We ran r²SCAN on r²SCAN+rVV10 geometries on a surface N atom (bonded to H and Si, and to Si of the adsorbate; level with the adsorbate-free surface's top heavy atom) beside the adsorbed product of the step N-H* + N-Si(SiCl3)Cl2* → (N)2Si(SiCl3)Cl* + HCl (earlier: Si2Cl6 binds at N-H and loses Cl as HCl; SiCl3 = trichlorosilyl) on (0001) surface of β-Si3N4 with NH2 and NH coverages of 6.0 and 6.0 nm⁻² (surface coverage 0.67 nm⁻²) (remark: the product may have lower forms) and found that its initial-state Bader charge of N (no core hole) is -1.96 e and its q_Bader(N) with the core hole (hole charge included) is -1.56 e.